Computed values

orthorhombic Sc$_{5}$Ge$_{2}$Te$_{2}$ (Cmce), neutral Sc-on-Ge antisite defect, 36-atom supercell, elemental reference states by PET-OMat-S (machine-learned potential) => defect formation enthalpy ΔH$_{f}$ 3.56 eV
Al4PAs2Sb (I-42m) by DFT-r2SCAN => volume per atom 23.7 Å³ per atom
orthorhombic Cu$_{2}$GeSe$_{3}$(010) surface (Imm2), t$_{film}$ = 11.7 Å by r2SCAN+D3(BJ) => work function Φ 4.77 eV
tetragonal CuPd$_{7}$As$_{2}$ (I4/mmm) by DFT-PBEsol => DOS near E$_{F}$ (about ±0.2 eV) 0.462 states/eV per atom, Voigt–Reuss–Hill shear modulus 49.94 GPa, E$_{Hill}$ 136.6 GPa, second-order elastic constant C$_{11}$ 225.1 GPa, second-order elastic constant C$_{12}$ 139.7 GPa, second-order elastic constant C$_{13}$ 152.3 GPa